Simulation summary

| compound | system | theory | remark | segregation energy from a substitutional site in bulk MoSi2 (negative if bound) [eV] |
|---|---|---|---|---|
| Mn_Mo at the (114)[1-10] symmetric tilt grain boundary in C11b MoSi$_2$ | substituting on the most open Mo site, one solute atom per 0.81 nm² | DFT (r2SCAN) | not checked against measurements | -0.84 |